## 3C-SiC (F-43m) with Zn on 3.12% of the C sites (1.5×10²¹ cm⁻³), periodic array of neutral dopants, at the undoped r2SCAN lattice, no spin-orbit coupling
DFT-r2SCAN results
remark: not checked against measurements; one dopant per cell can't show mixed charge states
number of free carriers per dopant atom in the host bands: 0.00

## Mn-doped 2H-WS2 (P63/mmc) with 4.17% of W sites substituted (7.7×10²⁰ cm⁻³), bulk, neutral dopants in a periodic supercell, pristine r2SCAN+rVV10 lattice constants, C2v site symmetry, SOC neglected
TASK on r2SCAN+rVV10 geometries results
remark: not checked against measurements; another form is close in energy, and other methods may prefer it; one dopant per cell can't show mixed charge states
number of free carriers per dopant atom in the host bands: 0.00